First-principles data

Ir(111)-(2×2)-O (θ = 1/4, fcc sites), surface Ir atom (bonded to 9 Ir, and to C of the adsorbate; 1.2 Å below the adsorbate-free surface's top heavy atom; one of 2 alike) beside reacted Mo(CO)6 (split into C5MoO5 (on Ir and O) and CO (on Ir)), surface concentration Γ = 0.98 nm⁻² | RPBE ΔSCF on r²SCAN+rVV10 geometries (remark: its lab check passed, but had no case like this; other products may be lower) | binding energy of the Ir 4f7/2 photoemission line (zero at the Fermi level, calibrated using one measured line) 60.40 eV | XPS chemical shift of Ir 4f7/2 from the substrate component -0.41 eV